When NaCuO2(010) surface in C2/m (8.3 Å film) is calculated with PBEsol, the electron affinity is 3.66 eV.
We ran PBE on Cd3ZnTe2Se2 in Cmm2 and found that its Te–neighbour distance averaged over the 4 closest atoms is 2.792 Å.
We ran PBEsol on Hf substituting for Ti in Ti2CO in R-3m (12.5% Hf) and found that its lattice constant a is 3.038 Å, its unit-cell edge length c is 15.15 Å, its ⟨dNN⟩ (dopant site, 6-fold coordination) is 2.195 Å and its relative change in volume per atom is 3.084 %.
When ordered NaBr0.5Cl0.5 in P4/mmm is calculated with TPSS, the volume per atom is 25.0 A^3/atom.
When ordered Hf0.5Zr0.5O2 in I4_1/a is calculated with PBE, the theoretical Eg^dir is 4.266 eV.
When PtCuSn2(010) surface in Pnnm (7.0 Å film) is calculated with PBE, the theoretical E_gap is 0.00 eV.
We ran r2SCAN on Si_N in wurtzite InN (1 in 18) and found that its substitution energy E_sub is 3.44 eV.
We ran r2SCAN on alpha-quartz SiO2 in P3_121 (remark: doubtful: it includes the strain energy of another functional's geometry) and found that its formation enthalpy is -3.05 eV/atom. Measurements on SiO2 (P3121) find a formation enthalpy of -911 kJ/mol (α-quartz, 298 K).
When the (101) surface of Ni2B in I4/mcm (4.9 Å film) is calculated with MACE-MPA-0 (machine-learned potential), the surface energy σ is 2.59 J m-2.
We ran PBE on the (100) surface of α-ZrSi in Pnma (3.5 Å film) and found that its surface energy σ is 2.29 J m-2.
When Co3Cu in I4/mmm is calculated with PBE, the density of states within about 0.2 eV of the Fermi energy is 1.219 states/eV per atom, the average electron speed at the Fermi level is 2.599 10⁵ m/s, the electron spin polarization in an energy window around EF is -74.43 % and the highest spin magnetic moment among all atomic sites is 1.768 μ_B.
When neutral V_Ge (site 5 of 8) in ordered Sn0.1875Si0.3125Ge0.5 in P1 (32-atom cell, from the pure elements) is calculated with LDA (remark: doubtful: it includes the strain energy of another functional's geometry), the E_f is 3.07 eV.
We ran PBE on neutral V_Sn in Au5Sn in R32 (24-atom cell, Sn-rich) (remark: doubtful) and found that its E_f is 1.00 eV.
We ran PBEsol on InAuPdSn in P3m1 and found that its frequency of the lowest Γ-point optical mode (negative values denote imaginary frequencies) is 83.82 cm⁻¹.
When Na3VO4(100) surface in I-42m (12.5 Å film) is calculated with r2SCAN, the surface energy σ is 0.85 J m-2.
We ran PBEsol on PtRu2GaAl2 in Cmmm (remark: doubtful: it includes the strain energy of another functional's geometry) and found that its formation enthalpy is -0.72 eV/atom.